Simulation summary

formula & system & functional & remark & result \\
\hline
Al(CH$_{3}$)$_{3}$F* dissociation to Al(CH$_{3}$)$_{3}$* + F* on the RuAl(110) surface exposing both Al and Ru & - & harmonic transition-state theory on RPBE//rev-vdW-DF2 & a bond is so stretched that an adsorbate may be little more than its pieces; only an estimate, as no saddle converged & log10 of the forward rate constant in s⁻¹ (200 °C) 10.8; log10 of the forward rate constant in s⁻¹ (300 °C) 11.1; log10 of the forward rate constant in s⁻¹ (400 °C) 11.4 \\
dissociative step CoH → Co + H with all species adsorbed on Co/Si-terminated CoSi$_{2}$(110) & - & harmonic transition-state theory on rev-vdW-DF2 & this method missed its lab check on barriers & log10 of the forward rate constant in s⁻¹ (200 °C) 9.9; log10 of the forward rate constant in s⁻¹ (300 °C) 10.4; log10 of the forward rate constant in s⁻¹ (400 °C) 10.8; log10 of the backward rate constant in s⁻¹ (300 °C, per site at unit coverages) 9.7 \\
CH$_{3}$OH* → CH$_{3}$* + OH* on iridium(111) with a preadsorbed acac layer of 3.1 acac per nm² & 1.61 nm² cell, acac: acetylacetonate & harmonic transition-state theory on rev-vdW-DF2 & this method missed its lab check on clean surfaces' barriers; the layer has a lower arrangement that the search missed; the search may have missed a lower arrangement of the layer; only an estimate, as no saddle converged & log10 of the forward rate constant in s⁻¹ (200 °C) -3.8; log10 of the forward rate constant in s⁻¹ (300 °C) -1.2; log10 of the forward rate constant in s⁻¹ (400 °C) 0.6; log10 of the reaction probability per collision from the gas (300 °C, if the layer doesn't block it) -13.5 \\
reaction Al(CH3CH(CH2)CH3)(acac)* → Al(CH3CH(CH2)CH3)* + acac* on Al-terminated NiAl(100) & acac: acetylacetonate & harmonic transition-state theory on r2SCAN+rVV10//rev-vdW-DF2 & the same calculation in rev-vdW-DF2 missed its lab check on barriers & log10 of the forward rate constant in s⁻¹ (200 °C) 1.5; log10 of the forward rate constant in s⁻¹ (300 °C) 3.6; log10 of the forward rate constant in s⁻¹ (400 °C) 5.1; log10 of the backward rate constant in s⁻¹ (300 °C, per site at unit coverages) 5.5 \\
reaction MoH2Cp2* → MoH2(cyclo[CCHCHCHCH])(Cp)* + H* on Mo/Si-terminated tetragonal MoSi2(110) & - & harmonic transition-state theory on RPBE//rev-vdW-DF2 & - & log10 of the forward rate constant in s⁻¹ (200 °C) 7.7; log10 of the forward rate constant in s⁻¹ (300 °C) 8.6; log10 of the forward rate constant in s⁻¹ (400 °C) 9.2; log10 of the reaction probability per collision from the gas (300 °C) -1.7 \\
NiN* + * → Ni* + N* on Al-terminated Ni$_{2}$Al$_{3}$(10$\bar{1}$1), with * a surface site & - & harmonic transition-state theory on optB88-vdW//rev-vdW-DF2 & the same calculation in rev-vdW-DF2 missed its lab check on barriers; the saddle has no imaginary mode on a rigid slab; the saddle is mainly another motion than the bond's breaking & log10 of the forward rate constant in s⁻¹ (200 °C) 12.4; log10 of the forward rate constant in s⁻¹ (300 °C) 12.4; log10 of the forward rate constant in s⁻¹ (400 °C) 12.4; log10 of the backward rate constant in s⁻¹ (300 °C, per site at unit coverages) -2.6 \\
*AlH(CH$_{3}$)$_{2}$ decomposition to *AlH(CH$_{3}$) + *CH$_{3}$ over the Al-terminated (110) facet of Al$_{3}$Ti already covered by 6.4 I adatoms per nm² & 1.4 nm² cell & harmonic transition-state theory on r2SCAN+rVV10//rev-vdW-DF2 & the same calculation in rev-vdW-DF2 missed its lab check on clean surfaces' barriers; the surface itself rearranges; the layer rearranges into a lower form than its reference; an adsorbed state may be short-lived; the layer has a lower arrangement that the search missed; counts from the reactant's rearranged layer & log10 of the forward rate constant in s⁻¹ (200 °C) 6.2; log10 of the forward rate constant in s⁻¹ (300 °C) 7.2; log10 of the forward rate constant in s⁻¹ (400 °C) 7.9 \\
MoOCl$_{3}$(ads) → MoCl$_{3}$(ads) + O(ads) on Mo(110) at a CH$_{3}$ precoverage of 7.1 nm⁻² & 1.12 nm² cell & harmonic transition-state theory on optB88-vdW//rev-vdW-DF2 & the same calculation in rev-vdW-DF2 missed its lab check on clean surfaces' barriers; the layer rearranges into a higher form than its reference, and a lower one may exist; the saddle has no imaginary mode on a rigid slab; may be too fast, as any rise to the separated fragments isn't counted; further bonds break past the saddle & log10 of the forward rate constant in s⁻¹ (200 °C) 6.6; log10 of the forward rate constant in s⁻¹ (300 °C) 7.6; log10 of the forward rate constant in s⁻¹ (400 °C) 8.3 \\
reaction Ru(CH2CHCHCH2)(PhEt)* → Ru(PhEt)* + CH2CHCHCH2* on Ru(0001) precovered with 0.6 PhEt per nm² & 1.59 nm² cell, PhEt: ethylbenzene & harmonic transition-state theory on rev-vdW-DF2 & this method missed its lab check on clean surfaces' barriers; a bond is so stretched that an adsorbate may be little more than its pieces; the barrier may be far too high, as the path may not begin at the reactant's lowest pose; DFT didn't follow the whole path; may be too fast, as any rise to the separated fragments isn't counted & log10 of the forward rate constant in s⁻¹ (200 °C) 4.8; log10 of the forward rate constant in s⁻¹ (300 °C) 6.2; log10 of the forward rate constant in s⁻¹ (400 °C) 7.3 \\
the reaction O2* → 2 O* on Al/Cu-terminated η2-CuAl(001) (axes b < c < a) & - & harmonic transition-state theory on RPBE//rev-vdW-DF2 & the saddle has no imaginary mode on a rigid slab; it probably has a faster way to split; the saddle is mainly another motion than the bond's breaking & log10 of the forward rate constant in s⁻¹ (200 °C) 11.8; log10 of the forward rate constant in s⁻¹ (300 °C) 11.9; log10 of the forward rate constant in s⁻¹ (400 °C) 12.0; log10 of the backward rate constant in s⁻¹ (300 °C, per site at unit coverages) -20.9; log10 of the reaction probability per collision from the gas (300 °C) 0.0 \\
reaction AlH3(N(CH3)3)* → AlH2(N(CH3)3)* + H* on Al/Rh-terminated RhAl(110) precovered with 15.8 Al per nm² & 1.01 nm² cell & harmonic transition-state theory on r2SCAN+rVV10//rev-vdW-DF2 & the same calculation in rev-vdW-DF2 missed its lab check on clean surfaces' barriers; the surface itself rearranges; an adsorbed state may be short-lived; the barrier may be too high, as the path starts above the reactants' lowest state; may be too fast, as any rise to the separated fragments isn't counted & log10 of the forward rate constant in s⁻¹ (200 °C) 7.1; log10 of the forward rate constant in s⁻¹ (300 °C) 8.1; log10 of the forward rate constant in s⁻¹ (400 °C) 8.8 \\
reaction CH$_{3}$N(CH)CH$_{3}$* → N(CH$_{3}$)$_{2}$* + CH* on Al-terminated D0₂₃-ZrAl$_{3}$(110) & - & harmonic transition-state theory on rev-vdW-DF2 & this method missed its lab check on barriers & log10 of the forward rate constant in s⁻¹ (200 °C) 6.4; log10 of the forward rate constant in s⁻¹ (300 °C) 7.7; log10 of the forward rate constant in s⁻¹ (400 °C) 8.6; log10 of the backward rate constant in s⁻¹ (300 °C, per site at unit coverages) -5.3 \\
reaction TiCpCl* → TiCl* + (Cp)* on Si/Ti-terminated Ti5Si3(0001) & - & harmonic transition-state theory on r2SCAN+rVV10//rev-vdW-DF2 & the same calculation in rev-vdW-DF2 missed its lab check on barriers; run without spin, with rev-vdW-DF2's change with spin added; the program warned about an electronic state; the saddle has no imaginary mode on a rigid slab & log10 of the forward rate constant in s⁻¹ (200 °C) 4.3; log10 of the forward rate constant in s⁻¹ (300 °C) 5.9; log10 of the forward rate constant in s⁻¹ (400 °C) 7.0; log10 of the backward rate constant in s⁻¹ (300 °C, per site at unit coverages) 9.6 \\
reaction Sc(Me-amd)Cp2* → Sc(cyclo[CCHCHCHCH])(Me-amd)(Cp)* + H* on Al/Sc-terminated Al3Sc(111) precovered with 2.0 Me-amd per nm² & 2.03 nm² cell, Me-amd: N,N'-dimethylacetamidinate & harmonic transition-state theory on rev-vdW-DF2 & this method missed its lab check on clean surfaces' barriers; may be too fast, as any rise to the separated fragments isn't counted & log10 of the forward rate constant in s⁻¹ (200 °C) 0.2; log10 of the forward rate constant in s⁻¹ (300 °C) 2.2; log10 of the forward rate constant in s⁻¹ (400 °C) 3.7; log10 of the reaction probability per collision from the gas (300 °C, if the layer doesn't block it) -9.6 \\
the reaction Rh(hfac)(CO)2* + O* → Rh(hfac)(CO)* + CO2* on Rh(111) precovered with 7.6 O per nm² & 1.57 nm² cell, hfac: hexafluoroacetylacetonate & harmonic transition-state theory on rev-vdW-DF2 & this method missed its lab check on clean surfaces' barriers; the layer rearranges into a higher form than its reference, and a lower one may exist; the layer has a lower arrangement that the search missed; the search may have missed a lower arrangement of the layer; the barrier may be too low, as DFT didn't follow the whole path; DFT didn't follow the whole path; may be too fast, as any rise to the separated fragments isn't counted & log10 of the forward rate constant in s⁻¹ (200 °C, per site at unit coverages) -0.7; log10 of the forward rate constant in s⁻¹ (300 °C, per site at unit coverages) 1.7; log10 of the forward rate constant in s⁻¹ (400 °C, per site at unit coverages) 3.4 \\
splitting of CHCHCHCHC* into CHCHCH* and CHC* on the Mo$_{5}$Si$_{3}$(110) surface with silicon as the outermost layer & - & harmonic transition-state theory on optB88-vdW//rev-vdW-DF2 & the same calculation in rev-vdW-DF2 missed its lab check on barriers & log10 of the forward rate constant in s⁻¹ (200 °C) 1.1; log10 of the forward rate constant in s⁻¹ (300 °C) 3.3; log10 of the forward rate constant in s⁻¹ (400 °C) 4.9; log10 of the backward rate constant in s⁻¹ (300 °C, per site at unit coverages) 4.6 \\